Calculated properties

Calculations on CuGaW2O8 in C2/c, #15 with r²SCAN yield a hole conductivity effective mass (directional harmonic mean) of 2.502 m_0.

Calculations on CoPt5GeSi5 in Pm, #6 with MACE-MPA-0 (machine-learned potential) yield a bulk modulus B_0 of 191 GPa.

With PBE+D3(BJ), we obtain for SnReS3Se in P3m1, #156 (uniaxial strain ε = +2.4% along [0001]) a strain averaged over the two transverse directions of -0.187 %.

Calculations on GeSi2C2Sn in P3m1 with LDA yield a DOS within ~0.2 eV of E_F of 0.309 states/eV per atom.

With PBE, we obtain for a two-dimensional (2D) nanosheet of Mn2SbPSe6 (remark: not the ground state) a theoretical electronic band gap of 0.0 eV.

Calculations on In3GaSbAs3 in Pm, #6 (-1.5% (001) biaxial strain) with PBE yield an a-axis length of 7.076 Å, a cell length b of 4.297 Å, a c of 7.672 Å, a ρ of 5.415 g/cm³, a mean nearest-neighbor separation of 2.609 Å and a minimum distance from As to its nearest neighbors of 2.510 Å.

Calculations on Mg8Ni3In in P-3c1, #165 with PBE yield an E_f of -0.1 eV atom⁻¹.

With PBEsol, we obtain for hexagonal CdSe (+1.6% (11-20) biaxial strain) a min. optical phonon freq. at Γ (imag. as negative) of 33.10 cm-1.

Calculations on Ag3Cu2NiSn2 in Pmm2 (-2.25% biaxial strain in the (001) plane) with LDA yield a DOS within ~0.2 eV of E_F of 0.340 states/eV per atom, a strain energy of 7.174 meV/atom and a half-trace of the in-plane stress tensor (compression negative) of -3.167 GPa.

Calculations on a sheet of TiSnSe2Te2 with r²SCAN (remark: doubtful) yield a work function φ of 5.1 eV.

With PBE, we obtain for InPS4 in I-4, #82 an E_f of -0.4 eV atom⁻¹.

With HSE06, we obtain for a two-dimensional (2D) nanosheet of TiS2 an electron affinity of 5.4 eV.

With PBEsol, we obtain for HfTiN2 in P3m1, #156 (uniaxial strain ε = +1% along [1-100]) a cell volume per atom of 10 Å^3/atom.

With PBE, we obtain for orthorhombic SrSnO3 in Pnma (+1% uniaxial strain along [010]) a theoretical electronic band gap of 1.7 eV. In the lab, unstrained SrSnO3 (orthorhombic, Pnma) shows an optical gap of 3.88 eV (powder, UV-Vis reflectance).

Calculations on ZnCdSn2O6 in Cm (-1.5% uniaxial strain along [001]) with PBE (remark: doubtful) yield a hole conductivity effective mass (directional harmonic mean) of 1.922 m_0.

With r²SCAN, we obtain for In3AlP2N2 in Imm2, #44 a cell volume per atom of 19 Å^3/atom.